Simulation summary

LAK on r²SCAN geometries run on amorphous mixed oxide of indium, gallium and zinc in the atomic proportions 1:3:2, O atom (bonded to 1 In and 3 Ga; to 3 Ga without the defect; 3.65 Å from the defect) at an O vacancy holding two H (charge 0; as two H on metals; the missing O was bonded to 2 In, 1 Ga and 1 Zn; nearest metals In at 1.6 Å, Ga at 1.8 Å, Zn at 2.7 Å, In at 3.3 Å and Ga at 3.8 Å) (remark: such values missed their lab check; a learned potential made the glass; the structure isn't a minimum in HSE06; includes a lasting rearrangement of the glass; the sign means little, as η is near 1) finished: ¹⁷O quadrupole coupling C_Q (eQV_zz/h) = 1.90 MHz
LAK on r²SCAN geometries run on low-density amorphous InGaZnO₄ (5.53 g/cm³), O atom (bonded to 1 In, 2 Ga and 1 Zn; 3.71 Å from the defect) at interstitial H (charge -1; as a hydroxyl; nearest metals In at 2.6 Å, In at 2.7 Å, In at 2.9 Å, Ga at 3.1 Å and In at 3.3 Å) (remark: such values missed their lab check; a learned potential made the glass; metals trap two of the electrons, and in HSE06 such forms are almost never as stable as charge +1) finished: ¹⁷O quadrupole coupling C_Q (eQV_zz/h) = -2.87 MHz
HSE06 on r²SCAN geometries run on amorphous In-Ga-Zn oxide (In:Ga:Zn = 3:1:1), O atom (bonded to 2 In and 1 Ga at 1.86 to 2.19 Å), defect-free, quenched sample 2 (remark: such values missed their lab check; a learned potential made the glass) finished: ¹⁷O quadrupole coupling C_Q (eQV_zz/h) = 5.11 MHz
r²SCAN run on amorphous mixed oxide of indium, gallium and zinc in the atomic proportions 2:3:1, O atom (bonded to 4 In; 2.33 Å from the defect) at an O vacancy holding two H (charge 0; as two H on metals; the missing O was bonded to 2 In, 1 Ga and 1 Zn; nearest metals In at 1.8 Å, Ga at 2.1 Å, Zn at 2.4 Å, In at 2.4 Å and In at 3.4 Å) (remark: such values missed their lab check; a learned potential made the glass) finished: ¹⁷O quadrupole coupling C_Q (eQV_zz/h) = 3.97 MHz, asymmetry parameter η of the electric field gradient tensor = 0.05
LAK on r²SCAN geometries run on amorphous In-Zn-O with In:Zn = 1:5, O atom (bonded to 1 In and 3 Zn; 3.56 Å from the defect) at an O vacancy holding one H (charge +1; as H on metal; the missing O was bonded to 4 Zn; nearest metals Zn at 1.9 Å, Zn at 2.0 Å, Zn at 2.0 Å, Zn at 2.8 Å and Zn at 3.1 Å) (remark: such values missed their lab check; a learned potential made the glass; the sign means little, as η is near 1) finished: ¹⁷O quadrupole coupling C_Q (eQV_zz/h) = 2.17 MHz
LAK on r²SCAN geometries run on amorphous mixed oxide of indium, gallium and zinc in the atomic proportions 1:2:1, O atom (bonded to 3 Ga at 1.82 to 2.09 Å), defect-free, quenched sample 4 (remark: such values missed their lab check; a learned potential made the glass) finished: ¹⁷O quadrupole coupling C_Q (eQV_zz/h) = 5.37 MHz
HSE06 on r²SCAN geometries run on amorphous In-Ga-Zn oxide (In:Ga:Zn = 2:1:2), O atom (bonded to 2 In and 2 Zn; 3.51 Å from the defect) at an O vacancy holding one H (charge +1; as H on metal; the missing O was bonded to 2 In and 2 Zn; nearest metals Zn at 1.8 Å, Zn at 1.9 Å, In at 2.2 Å, In at 2.6 Å and Ga at 3.4 Å) (remark: such values missed their lab check; a learned potential made the glass) finished: ¹⁷O quadrupole coupling C_Q (eQV_zz/h) = -1.12 MHz
HSE06 on r²SCAN geometries run on amorphous In-Ga oxide (In:Ga = 1:1), O atom (bonded to 2 In and 1 Ga at 1.86 to 2.11 Å), defect-free, quenched sample 3 (remark: such values missed their lab check; a learned potential made the glass) finished: ¹⁷O quadrupole coupling C_Q (eQV_zz/h) = 5.86 MHz
HSE06 on r²SCAN geometries run on In₂O₃ with an amorphous structure, O atom (bonded to 3 In; 3.48 Å from the defect) at an O vacancy holding one H (charge +1; as H on metal; the missing O was bonded to 3 In; nearest metals In at 2.1 Å, In at 2.3 Å, In at 3.1 Å, In at 3.7 Å and In at 3.9 Å) (remark: such values missed their lab check; a learned potential made the glass; includes a lasting rearrangement of the glass) finished: ¹⁷O quadrupole coupling C_Q (eQV_zz/h) = -5.21 MHz
r²SCAN run on amorphous mixed oxide of indium, gallium and zinc in the atomic proportions 1:1:4, O atom (bonded to 2 In and 1 Zn at 1.93 to 2.12 Å), defect-free, quenched sample 1 (remark: such values missed their lab check; a learned potential made the glass) finished: ¹⁷O quadrupole coupling C_Q (eQV_zz/h) = 4.60 MHz, asymmetry parameter η of the electric field gradient tensor = 0.48
r²SCAN run on amorphous mixed oxide of indium, gallium and zinc in the atomic proportions 2:2:1, O atom (bonded to 4 In; 3.72 Å from the defect) at interstitial H (charge -1; as a hydroxyl; nearest metals Zn at 2.5 Å, In at 2.7 Å, In at 2.8 Å, Ga at 2.9 Å and Zn at 2.9 Å) (remark: such values missed their lab check; a learned potential made the glass; it may ionize in a larger cell; metals trap two of the electrons, and in HSE06 such forms are almost never as stable as charge +1; includes a lasting rearrangement of the glass) finished: ¹⁷O quadrupole coupling C_Q (eQV_zz/h) = -1.70 MHz, asymmetry parameter η of the electric field gradient tensor = 0.54
LAK on r²SCAN geometries run on amorphous In-Ga-Zn oxide (In:Ga:Zn = 4:2:3), O atom (bonded to 2 Ga and 2 Zn; 2.70 Å from the defect) at an O vacancy (charge +2; the missing O was bonded to 1 In, 1 Ga and 2 Zn; nearest metals Zn at 2.3 Å, Zn at 2.3 Å, Ga at 2.9 Å, Ga at 3.2 Å and In at 3.7 Å) (remark: such values missed their lab check; a learned potential made the glass; includes a lasting rearrangement of the glass) finished: ¹⁷O quadrupole coupling C_Q (eQV_zz/h) = 3.65 MHz
LAK on r²SCAN geometries run on amorphous mixed oxide of indium, gallium and zinc in the atomic proportions 1:3:6, O atom (bonded to 4 Zn; to 1 Ga and 3 Zn without the defect; 2.65 Å from the defect) at an O vacancy (charge +2; the missing O was bonded to 1 Ga and 3 Zn; nearest metals Zn at 2.0 Å, Zn at 2.5 Å, Zn at 2.7 Å, Ga at 2.8 Å and Ga at 3.1 Å) (remark: such values missed their lab check; a learned potential made the glass; includes a lasting rearrangement of the glass) finished: ¹⁷O quadrupole coupling C_Q (eQV_zz/h) = -2.59 MHz
HSE06 on r²SCAN geometries run on amorphous Ga-Zn-O with Ga:Zn = 5:1, O atom (bonded to 3 Ga at 1.82 to 1.92 Å), defect-free, quenched sample 2 (remark: such values missed their lab check; a learned potential made the glass) finished: ¹⁷O quadrupole coupling C_Q (eQV_zz/h) = 4.63 MHz
LAK on r²SCAN geometries run on amorphous mixed oxide of indium, gallium and zinc in the atomic proportions 4:1:1, O atom (bonded to 2 In and 1 Ga; to 2 In, 1 Ga and 1 Zn without the defect; 2.84 Å from the defect) at an O vacancy holding one H (charge +1; as H on metal; the missing O was bonded to 1 In and 2 Ga; nearest metals Ga at 1.8 Å, In at 2.3 Å, Ga at 2.7 Å, In at 3.6 Å and In at 3.6 Å) (remark: such values missed their lab check; a learned potential made the glass) finished: ¹⁷O quadrupole coupling C_Q (eQV_zz/h) = 4.00 MHz
LAK on r²SCAN geometries run on amorphous In-Ga-Zn oxide (In:Ga:Zn = 5:1:6), O atom (bonded to 2 In, 1 Ga and 1 Zn; 3.32 Å from the defect) at an O vacancy holding two H (charge +2; as one H on metal and a hydroxyl; the missing O was bonded to 3 In; nearest metals In at 2.0 Å, In at 2.3 Å, In at 2.6 Å, In at 2.9 Å and In at 3.3 Å) (remark: such values missed their lab check; a learned potential made the glass) finished: ¹⁷O quadrupole coupling C_Q (eQV_zz/h) = 1.70 MHz
r²SCAN run on amorphous In-Zn oxide (In:Zn = 1:1), O atom (bonded to 3 In and 1 Zn; 3.86 Å from the defect) at interstitial H (charge +1; as a hydroxyl; nearest metals Zn at 2.5 Å, In at 2.6 Å, In at 2.6 Å, Zn at 2.6 Å and Zn at 2.9 Å) (remark: such values missed their lab check; a learned potential made the glass; includes a lasting rearrangement of the glass) finished: ¹⁷O quadrupole coupling C_Q (eQV_zz/h) = 2.12 MHz, asymmetry parameter η of the electric field gradient tensor = 0.62
r²SCAN run on Ga₂O₃ with an amorphous structure, O atom (bonded to 3 Ga; 2.61 Å from the defect) at interstitial H (charge +1; as a hydroxyl; nearest metals Ga at 2.3 Å, Ga at 2.6 Å, Ga at 2.7 Å, Ga at 2.8 Å and Ga at 2.9 Å) (remark: such values missed their lab check; a learned potential made the glass; includes a lasting rearrangement of the glass) finished: ¹⁷O quadrupole coupling C_Q (eQV_zz/h) = 5.76 MHz, asymmetry parameter η of the electric field gradient tensor = 0.28
HSE06 on r²SCAN geometries run on amorphous Ga-Zn oxide (Ga:Zn = 1:5), O atom (bonded to 1 Ga and 3 Zn; 3.26 Å from the defect) at interstitial H (charge -1; as H on metal; nearest metals Zn at 1.6 Å, Zn at 1.7 Å, Zn at 3.2 Å, Zn at 3.2 Å and Zn at 3.2 Å) (remark: such values missed their lab check; a learned potential made the glass; usually not the lowest form at this charge) finished: ¹⁷O quadrupole coupling C_Q (eQV_zz/h) = 2.65 MHz
LAK on r²SCAN geometries run on amorphous mixed oxide of indium, gallium and zinc in the atomic proportions 3:1:2, O atom (bonded to 1 In, 2 Ga and 1 Zn at 1.88 to 2.35 Å), defect-free, quenched sample 4 (remark: such values missed their lab check; a learned potential made the glass) finished: ¹⁷O quadrupole coupling C_Q (eQV_zz/h) = 2.30 MHz
HSE06 on r²SCAN geometries run on amorphous In-Ga-Zn oxide (In:Ga:Zn = 10:1:1), O atom (bonded to 4 In; 2.80 Å from the defect) at an O vacancy (charge 0; the missing O was bonded to 3 In; nearest metals In at 1.5 Å, In at 1.9 Å, In at 2.6 Å, In at 3.0 Å and In at 3.5 Å) (remark: such values missed their lab check; a learned potential made the glass) finished: ¹⁷O quadrupole coupling C_Q (eQV_zz/h) = 1.50 MHz
r²SCAN run on amorphous In-Ga-O with In:Ga = 3:1, O atom (bonded to 3 In at 2.08 to 2.24 Å), defect-free, quenched sample 1 (remark: such values missed their lab check; a learned potential made the glass) finished: ¹⁷O quadrupole coupling C_Q (eQV_zz/h) = -3.90 MHz, asymmetry parameter η of the electric field gradient tensor = 0.58
LAK on r²SCAN geometries run on amorphous mixed oxide of indium, gallium and zinc in the atomic proportions 2:1:1, O atom (bonded to 2 In, 1 Ga and 1 Zn; 2.91 Å from the defect) at interstitial H (charge -1; as H on metal; nearest metals In at 1.8 Å, Zn at 2.0 Å, In at 2.8 Å, In at 2.9 Å and Ga at 2.9 Å) (remark: such values missed their lab check; a learned potential made the glass; usually not the lowest form at this charge) finished: ¹⁷O quadrupole coupling C_Q (eQV_zz/h) = 2.57 MHz
r²SCAN run on amorphous In-Ga-Zn oxide (In:Ga:Zn = 2:1:3), O atom (bonded to 3 In and 1 Zn; 2.70 Å from the defect) at interstitial H (charge -1; as H on metal; nearest metals Zn at 1.6 Å, Zn at 1.9 Å, Zn at 2.1 Å, Zn at 2.3 Å and Zn at 3.0 Å) (remark: such values missed their lab check; a learned potential made the glass; usually not the lowest form at this charge) finished: ¹⁷O quadrupole coupling C_Q (eQV_zz/h) = 1.69 MHz, asymmetry parameter η of the electric field gradient tensor = 0.44
HSE06 on r²SCAN geometries run on amorphous In-Zn-O with In:Zn = 1:3, O atom (bonded to 2 In and 2 Zn; 3.42 Å from the defect) at an O vacancy (charge +2; the missing O was bonded to 2 In and 1 Zn; nearest metals In at 2.3 Å, Zn at 2.3 Å, In at 2.7 Å, Zn at 2.8 Å and Zn at 2.9 Å) (remark: such values missed their lab check; a learned potential made the glass) finished: ¹⁷O quadrupole coupling C_Q (eQV_zz/h) = 3.63 MHz
r²SCAN run on amorphous In-Zn-O with In:Zn = 1:2, O atom (bonded to 2 In and 2 Zn; 2.64 Å from the defect) at an O vacancy (charge 0; the missing O was bonded to 2 In and 3 Zn; nearest metals Zn at 2.0 Å, In at 2.0 Å, Zn at 2.1 Å, In at 2.2 Å and Zn at 2.5 Å) (remark: such values missed their lab check; a learned potential made the glass; it may ionize in a larger cell) finished: ¹⁷O quadrupole coupling C_Q (eQV_zz/h) = -2.06 MHz, asymmetry parameter η of the electric field gradient tensor = 0.41